InGaAl3P5(11-20) slab [R3m], thickness t = 7.8 Å | HSE03 | theoretical VBM–CBM gap: 1.89 eV
monoclinic AgZnGaTe$_{3}$ [Cm], (0 1 0) facet, 4.3 Å thick film | HSE12 | theoretical VBM–CBM gap: 2.83 eV
Nb5Al3 [I4/mcm], (101) surface, 11.3 Å film | HSE06 | theoretical VBM–CBM gap: 0.00 eV
monoclinic Au$_{3}$Ag$_{2}$In$_{2}$ [C2/m] | SOGGA | theoretical VBM–CBM gap: 0.00 eV
CuInS$_{2}$, thin (010)-oriented layer, slab thickness of about 8 Å, surface indexed in the ordered cell | PBEsol | theoretical VBM–CBM gap: 0.77 eV
tetragonal WMo$_{2}$Cr [P4mm], (1 1 0) facet, 8.7 Å thick film | r2SCAN | theoretical VBM–CBM gap: 0.00 eV
monoclinic AuAgSn$_{2}$ [P2$_{1}$/m], (0 1 0) facet, 6.5 Å thick film | WC | theoretical VBM–CBM gap: 0.00 eV
monoclinic Pd$_{2}$AsTe [P2$_{1}$/c], (0 1 0) facet, 9.7 Å thick film | PBEsol | theoretical VBM–CBM gap: 0.00 eV